| Crystal | Case | Method | Remark | Result |
|---|---|---|---|---|
| gaseous SiCl2 | name: silicon dichloride | ωB97M-V//ωB97X-D3(BJ) | - | Si(3p) character of the attached electron's orbital at the anion's equilibrium geometry 84 %; Cl(3p) character of the attached electron's orbital at the anion's equilibrium geometry 13 %; r_rms of the extra electron's orbital in the relaxed anion 2.0 Å |
| a-InGaZnO₄ | O atom (bonded to 1 In, 1 Ga and 1 Zn; 2.93 Å from the defect) at an O vacancy (charge +2; the missing O was bonded to 2 In, 1 Ga and 1 Zn; nearest metals Zn at 2.5 Å, In at 2.5 Å, Ga at 2.7 Å, In at 2.8 Å and Zn at 3.1 Å) | HSE06 on r2SCAN geometries | such values missed their lab check; a learned potential made the glass | ¹⁷O NMR quadrupolar coupling parameter C_Q 6.11 MHz |
| SiOCH, modeled as methylated amorphous SiO₂ with 2.8 Si-CH₃ and 1.4 OH per nm² | bis(ethylcyclopentadienyl)ruthenium adsorbed on a full inhibitor layer of 1,3-diisopropylimidazol-2-ylidene (bound by IiPr + H* → C9H17N2*; 0.7 per nm²), 1.45 nm² supercell, gas pressure 10 Pa | transition-state theory on HSE06-D3(BJ)//r2SCAN+rVV10 | not checked against measurements; one patch of a glass that a learned potential made; the slab may have a lower form; with estimated vibrations | log10 of the equilibrium fractional coverage by the intact molecule at 250 °C, ignoring reactions -6.6 |
| intermediate in the aqueous oxidation of the Si-H bond of SiH(GeH3)2-H (a cluster model of SiGe) by HO2⁻ | 3 further explicit waters, etchant at 1 mol/L, multistep oxidation; at this point: adduct | ωB97M-V/SMD//B3LYP-D4 | - | Si(central)–H(leaving) Wiberg index 0.90; IAO charge on the central Si atom 0.58 e; IAO charge q(H) of the leaving atom -0.17 e; Wiberg bond index of the newly formed Si–O bond 0.39 |